1. CsRbV2N4 [F-43m, No. 216]: PET-OMAD-S (machine-learned potential) (remark: doubtful: the cell and its end members may not have kept one structure) mixing enthalpy with respect to Fd-3m RbVN2 and Fd-3m CsVN2 -0.797 meV/atom